Task: estimate the HSE06 hybrid DFT result for triclinic Br3 Cl3 Cs2 Ga2 (P1, triclinic) (remark: doubtful: it includes the strain energy of another functional's geometry).
Answer: E_mix (ref. CsGaCl3 and CsGaBr3, both P-1) -0.142 meV/atom